Computed values

ZnSe [F4̄3m, #216], Na_Zn at the Se core of the 30° Shockley partial dislocation, Burgers vector 1/6⟨112⟩, line direction ⟨110⟩, glide plane (111), lowest-energy core found, one defect per 16.0 Å of line
functional: r2SCAN
distance between sodium and its closest atom in the bulk, charge -1: 2.67 Å
Löwdin charge of Na in the bulk, charge state -1: 0.62 e

Si [Fd3̄m, #227], Na on an interstitial site at the 90° Lomer dislocation, Burgers vector 1/2⟨110⟩, line along ⟨110⟩, glide plane (001), core structure: 5/7 ring, one defect per 15.4 Å of line
functional: r2SCAN
remark: the crystal between the cell's cores is strongly sheared
distance between sodium and its closest atom in the bulk, charge +1: 2.51 Å
Löwdin charge of Na in the bulk, charge state +1: 0.76 e